Crystal & Symmetry & Case & Theory & Remark & Result \\
\hline
aq. reaction producing GeH$_{4}$ + GeF$_{2}$(OH)(GeH$_{3}$) from H$_{2}$O + GeF$_{2}$(GeH$_{3}$)$_{2}$ & - & pure water as a continuum only, non-dissociated solutes at 1 mol/L & r2SCAN-D4/SMD//B3LYP-D4 & checked against only a few measurements & Gibbs energy of reaction at 25 °C -24.2 kJ/mol \\
bare a-InGaZnO$_{4}$ surface & - & O atom (bonded to Ru, and to In of the surface) of intact adsorbed RuO4, areal coverage of 0.86 per square nanometer & HSE06 ΔSCF on r2SCAN+rVV10 geometries & not checked against measurements; one small patch, and a learned potential made the glass; less sure, as electrons probably drifted into a level that the hole pulls down & core-level O 1s binding-energy shift (relative to O bonded to Ru in gaseous RuO4) -2.71 eV \\
one In-for-Si substitution 1.9 Å deep in TaSi$_{2}$(10$\bar{1}$2) with Si termination & - & - & BEEF-vdW on rescaled rev-vdW-DF2 geometries & the same calculation in rev-vdW-DF2 missed its lab check on pure metals & substitution energy (In taken from gaseous InH3 minus 3/2 H2, Si returned to solid Si) 0.42 eV; segregation energy (from the like site 4.2 Å deep, negative if this site is favored) 0.23 eV \\
gaseous PCl2(NHtBu) & - & name: (tert-butylamino)dichlorophosphine & ωB97M-V//ωB97X-D3(BJ) & not checked against measurements & vertical ionization energy 9.40 eV; adiabatic electron affinity (the anion is in loosely held pieces) 1.04 eV; anion vertical detachment energy (the anion is in loosely held pieces) 3.92 eV \\
splitting of CuO(g) into atomic copper and atomic oxygen & - & - & r2SCAN-D4//ωB97X-D3(BJ) & not checked against measurements & bond dissociation energy at 0 K 3.16 eV \\
Nb & Im-3m & interstitial N, most stable site, N next to 6 Nb & r²SCAN & - & shortest N-Nb distance 2.06 Å; distance of N from the nearest ideal Nb site 1.66 Å \\
reaction SiN(C(CH3)(NCH(CH3)2))(CH(CH3)2)* → iPr-amd* + Si* on Si-terminated CoSi2(111) & - & iPr-amd: N,N'-diisopropylacetamidinate & harmonic transition-state theory on r2SCAN+rVV10//rev-vdW-DF2 & the same calculation in rev-vdW-DF2 missed its lab check on barriers; a much lower path may exist & log10 of the forward rate constant in s⁻¹ (200 °C) -5.5; log10 of the forward rate constant in s⁻¹ (300 °C) -2.3; log10 of the forward rate constant in s⁻¹ (400 °C) 0.0; log10 of the backward rate constant in s⁻¹ (300 °C, per site at unit coverages) 2.6 \\
(11$\bar{2}$0)-oriented 180° domain wall in BeO with the wurtzite structure & - & armchair polarity inversion boundary & r2SCAN+rVV10 & not checked against measurements & wall energy 262.6 mJ/m²; barrier for the whole wall to move one step 297.9 mJ/m²; field that removes the barrier for the whole wall to move at 0 K 33 MV/cm; change in polarization across the wall 248.6 μC/cm² \\
the Si vacancy on Os/Si-terminated CsCl-type OsSi(110) & - & ideal cut & r²SCAN & not checked against measurements; this ideal face wouldn't be stable in equilibrium; uses lower magnetic states in which it wasn't relaxed & Vineyard attempt frequency (across [001]) 6.1 THz; magnitude of the saddle's imaginary frequency (across [001]) 3.5 THz \\
α-cristobalite SiO2(101) with 4.9 OCH3 per nm² & - & surface O atom (bonded to C and Si; 1.3 Å below the surface's top heavy atom; one of 4 alike) & r2SCAN+rVV10 & - & bond length O-C 1.42 Å; bond length O-Si 1.62 Å \\
clean (110) facet of Mo & - & reaction Ru(EtCp)2 → C14H17Ru* + H* (by C-H scission; Ru(EtCp)2 = bis(ethylcyclopentadienyl)ruthenium), at a gas pressure of 10 Pa, in a 1.12 nm² simulation cell & transition-state theory on r2SCAN+rVV10 & this method missed its lab check on sticking probabilities; crowded by its periodic images; the adsorbed molecule has a nearly broken bond & log10 of the net rate per site in s⁻¹, ignoring competing reactions (150 °C) 4.2; log10 of the net rate per site in s⁻¹, ignoring competing reactions (250 °C) 4.1; log10 of the net rate per site in s⁻¹, ignoring competing reactions (350 °C) 4.1; log10 of the net rate per site in s⁻¹, ignoring competing reactions (450 °C) 4.1 \\
6-atom Cu cluster on Ru(0001), with a full layer of H in fcc hollows & - & without surface reaction & r2SCAN+rVV10 & this method missed its lab check & energy of the heaped or upright form less the flat-lying form 0.05 eV \\